DFT results

CO2 (R-3c), at 1 GPa by r2SCAN+D3(BJ) (remark: doubtful) → directional harmonic mean hole mass ⟨1/m_h*⟩⁻¹ 4.037 m_0
SrHOCl (P63mc, hexagonal), +2.25% isotropic strain within the (11-20) plane by r²SCAN (remark: doubtful) → directional harmonic mean hole mass ⟨1/m_h*⟩⁻¹ 2.004 m_0
kyanite (Al2SiO5) (P-1), -2.4% uniaxial strain along [100], other dimensions held by GGA-PBEsol → directional harmonic mean hole mass ⟨1/m_h*⟩⁻¹ 2.520 m_0, E_strain 6.671 meV atom⁻¹, σ (uniaxial, tension positive) -9.390 GPa
Ca6SO2Br6 (P-31m, trigonal), same cell size and shape as Ca6SO2Cl6 by rVV10 → directional harmonic mean hole mass ⟨1/m_h*⟩⁻¹ 0.636 m_0, Voigt–Reuss–Hill shear modulus 25.14 GPa, aggregate Young's modulus Y (VRH) 65.85 GPa, elastic stiffness c11 91.48 GPa, elastic stiffness c12 41.36 GPa
MgHg2S3 (Cc, monoclinic) by revTPSS → directional harmonic mean hole mass ⟨1/m_h*⟩⁻¹ 0.302 m_0
cotunnite (PbCl2) (Pnma, orthorhombic), +2.25% shear, axes [010] and [100] by GGA-PBEsol → directional harmonic mean hole mass ⟨1/m_h*⟩⁻¹ 1.605 m_0, E_strain 0.897 meV atom⁻¹, shear component of the stress tensor 0.498 GPa
C2N2O6S2 (C2/c), at 6 GPa by HSE06+D3(BJ) (remark: doubtful) → directional harmonic mean hole mass ⟨1/m_h*⟩⁻¹ 4.962 m_0
SiSe2 (P-3m1, trigonal), +2.25% isotropic strain within the (0001) plane by LDA (VWN) → directional harmonic mean hole mass ⟨1/m_h*⟩⁻¹ 0.464 m_0